DFT results

o-HfO2 in Pca21, (Va_Hf + F_O) complex, energetically preferred configuration in each charge state
functional: hybrid DFT (HSE06)
remark: not checked against measurements
change in formation energy at a hydrostatic volume change of -1.5% (charge -1, Fermi level at the valence band top): 94 meV
change in formation energy at a hydrostatic volume change of +1.5% (charge -1, Fermi level at the valence band top): -105 meV
change in formation energy at -2% biaxial strain in the (001) plane (charge -1, Fermi level at the valence band top): -122 meV
change in formation energy at +2% biaxial strain in the (001) plane (charge -1, Fermi level at the valence band top): -66 meV
change in formation energy at -1% strain under uniaxial stress along [100] (charge -1, Fermi level at the valence band top): -71 meV
change in formation energy at +1% strain under uniaxial stress along [100] (charge -1, Fermi level at the valence band top): 56 meV

4H-SiC, (H_i + Cl_C) complex, energetically preferred configuration in each charge state
functional: hybrid DFT (HSE06)
remark: not checked against measurements
change in formation energy at a hydrostatic volume change of -1.5% (charge +2, Fermi level at the valence band top): 288 meV
change in formation energy at a hydrostatic volume change of +1.5% (charge +2, Fermi level at the valence band top): -282 meV
change in formation energy at -2% biaxial strain in the (001) plane (charge +2, Fermi level at the valence band top): 857 meV
change in formation energy at +2% biaxial strain in the (001) plane (charge +2, Fermi level at the valence band top): -523 meV
change in formation energy at -1% strain under uniaxial stress along [100] in the most favourable orientation (charge +2, Fermi level at the valence band top): 265 meV
change in formation energy at +1% strain under uniaxial stress along [100] in the most favourable orientation (charge +2, Fermi level at the valence band top): -73 meV